* Pu3MgAu4 [Pmmm]: r2SCAN meta-GGA formation energy -0.6 eV/atom
* K3PmSb2Te6 [C2/m]: r2SCAN+rVV10 formation energy -1.0 eV/atom
* Ca2LaMoO6 [P21/c]: r2SCAN+U formation energy -3.0 eV/atom
* Ba2PdAuBi2 [P-6m2]: r2SCAN+rVV10 formation energy -0.9 eV/atom
* CsGaCrF6 [Imma]: r2SCAN+U formation energy -2.9 eV/atom
* RaY2Mn2O7 [I4/mmm]: r2SCAN+U formation energy -3.0 eV/atom
* AgCuO2 [P63/mmc]: r2SCAN+U formation energy -0.5 eV/atom
* Ca3Ag2F8 [P2/m]: r2SCAN meta-GGA formation energy -3.2 eV/atom
* C14 Laves phase LuRu2: r2SCAN meta-GGA formation energy -0.4 eV/atom
* CuCrHfS4 [Imma]: r2SCAN meta-GGA formation energy -1.3 eV/atom
* KSrCuF6 [P312]: r2SCAN meta-GGA formation energy -2.8 eV/atom
* AgCdGaF6 [P-31c]: r2SCAN meta-GGA formation energy -2.4 eV/atom